Calculated properties

Crystal & System & Functional & Remark & Result \\
\hline
CHCHCHCH adsorbed on the Si-terminated C54 TiSi$_2$(111) surface & - & r2SCAN+rVV10//rev-vdW-DF2 & the same calculation in rev-vdW-DF2 missed its lab check & reaction energy of formation from gaseous CH$_4$ and gaseous H$_2$ 4.81 eV \\
silanol-terminated SiO$_2$ (α-cristobalite, (101) face) with 4.9 single ≡Si–OH sites per nm² & Cl atom (in Cl2HHfO2; bonded to Hf; one of 2 alike) of the adsorbed product of the step O-HfCl3* + H2O2 → O-HfCl2(OOH)* + HCl (earlier: HfCl4 binds at O-H and loses Cl as HCl), θ = 0.61 nm⁻² & r2SCAN on r2SCAN+rVV10 geometries & the product may have lower forms & ground-state QTAIM charge of Cl -0.63 e; Bader atomic charge q(Cl) in the core-hole final state, hole charge counted 0.10 e; ΔN$_{Bader}$ of the adsorbate (core-hole state minus ground state, overestimates charge transfer) 0.15; difference between the highest and lowest initial-state Cl 2p3/2 shifts of like atoms 0.06 eV \\
SiBr$_4$ on Ru(0001) precovered with 0.25 ML O in hcp sites, (2×2) cell & intact molecule, surface coverage 0.99 nm^-2 & r2SCAN+rVV10 & at best metastable, as a reacted form is lower in r2SCAN+rVV10 & E$_{def}$,surf 0.42 eV; energy cost of distorting the adsorbate from its free geometry to its adsorbed geometry 1.92 eV; interaction energy of adsorbate and substrate frozen in their adsorbed geometries -4.23 eV; nonlocal vdW term of the adsorption energy -0.81 eV; ΔE$_{ZPE}$ on adsorption 0.00 eV; highest harmonic vibrational frequency of the adsorbate 781 cm-1 \\
Ce-alloyed polar Pca2₁ HfO$_2$ with Ce on 9.38% of cation sites & cell and ions relaxed to zero stress, single Hf$_{29}$Ce$_3$O$_{64}$ SQS cell, single-domain state, 1 along the long axis, 3 along P measured from the fluorite phase & DFT (PBEsol) & not checked against measurements & elastic constant C$_{11}$ 368 GPa; elastic constant C$_{22}$ 386 GPa; elastic constant C$_{33}$ 379 GPa; elastic constant C$_{23}$ 136 GPa; elastic constant C$_{13}$ 121 GPa; elastic constant C$_{12}$ 150 GPa \\